compound  space group  system  functional  remark  effective mass of electrons [m0]  measured
Ag4OS  P-43m  -  revPBE  -  0.40  -
Ag2MnGeS4  I-42m, tetragonal  -  DFT-PBE  not the ground state  0.15  -
Zn5S2Se3  I-4m2  +1% biaxial strain in the (100) plane  DFT-PBE  -  0.12  -
SnGeSi2O8  P3m1, trigonal  -  DFT-PBE  -  0.56  -
α-Si3N4  P31c, trigonal  +1.5% uniaxial strain along [1-100]  DFT-PBEsol  -  0.70  Si3N4 (amorphous): electron mass = 0.5 m_e (film, approximate value)
ZrTi3O8  C222  +0.5% uniaxial strain along [010]  rev-vdW-DF2  -  0.67  -
Ba2ScTaO6  Pmm2, orthorhombic  -  DFT-PBE  doubtful  0.58  -
Ge2In2O5  P-3m1, trigonal  -  DFT-r2SCAN  -  0.21  -
I2O5  P21/c, monoclinic  -3% biaxial strain in the (010) plane  DFT-r2SCAN  -  0.81  -
Cd7S5Se2  I-4m2, tetragonal  +2.25% shear strain between [001] and [110]  DFT (LDA)  -  0.07  -
Sn3SiO8  C2/m  -  DFT-PBE  -  0.22  -
AlB3P4  Amm2, orthorhombic  -  rVV10  -  0.31  -
Mo2S3Se  Pmm2, orthorhombic  +2.4% biaxial strain in the (010) plane  GFN1-xTB (tight binding)  doubtful: it relaxed to a cell whose proportions differ from the given one's by over 8%  0.79  -
MgZnO2  P-4m2, tetragonal  +2.4% biaxial strain in the (001) plane, other dimensions held  optB88-vdW  -  0.25  -
Sr2ScNbO6  Pmm2, orthorhombic  -  WC  -  0.96  -
GaAlSb2  Cm, monoclinic  -  DFT-PBE  -  0.09  -